DFT results

| Formula | Case | Functional | Result |
|---|---|---|---|
| Cd-substituted ZnO in the layered hexagonal phase, kept flat, with Cd at 8.33% cation-site occupancy | εxx = εyy = -2% referred to the wurtzite phase's (0001) plane, one SQS realization, Zn44Cd4O48 | r²SCAN+rVV10 | average effective coordination number of Zn 3.4; average bond distance of Zn to its bonded neighbors 1.888 Å; average effective coordination number of Cd 4.3; average bond distance of Cd to its bonded neighbors 2.171 Å; average effective coordination number of O 3.2; average bond distance of O to its bonded neighbors 1.892 Å |
| rock salt ZnO with Sc on 8.33% of the cation sites and compensating vacancies on 4.17% of the cation sites | stress-free, one quasi-random Zn42Sc4O48 cell | r²SCAN+rVV10 | average effective coordination number of Zn 5.9; average bond distance of Zn to its bonded neighbors 2.125 Å; average effective coordination number of Sc 5.8; average bond distance of Sc to its bonded neighbors 2.104 Å; average effective coordination number of O 5.7; average bond distance of O to its bonded neighbors 2.124 Å |
| Ca-substituted ZnO in the layered hexagonal phase, kept flat, with Ca at 8.33% cation-site occupancy | εxx = εyy = +1% referred to the wurtzite phase's (0001) plane, one SQS realization, Zn44Ca4O48 | r²SCAN+rVV10 | average effective coordination number of Zn 3.3; average bond distance of Zn to its bonded neighbors 1.910 Å; average effective coordination number of Ca 4.6; average bond distance of Ca to its bonded neighbors 2.177 Å; average effective coordination number of O 3.3; average bond distance of O to its bonded neighbors 1.920 Å |
| Cd-doped wurtzite ZnS with Cd on 8.33% of cation sites | fully relaxed Zn44Cd4S48 supercell, one special quasi-random structure | r²SCAN+rVV10 | average effective coordination number of Zn 4.0; average bond distance of Zn to its bonded neighbors 2.330 Å; average effective coordination number of Cd 4.0; average bond distance of Cd to its bonded neighbors 2.498 Å; average effective coordination number of S 4.0; average bond distance of S to its bonded neighbors 2.339 Å |